Calculated properties

Compound, Space group, System, Functional, Remark, E_vac − E_VBM [eV]
rhombohedral ordered WSe1.75S0.25, "R3m, No. 160", "two-dimensional structure, 2-layer", HSE06@PBE, doubtful, 5.0